ordered KTe0.5Se1.5 (space group P2_1/c, #14), selenium-site arsenic (site 3 of 3), 1 in every 12 substituted by r²SCAN => energy of substitution 0.83 eV
ZnHg7Se2Te4S2 (space group P1) by Stillinger-Weber (force field) => S-wave velocity of the polycrystalline material 1.451 km/s, elastic Debye temperature θ_D 157.9 K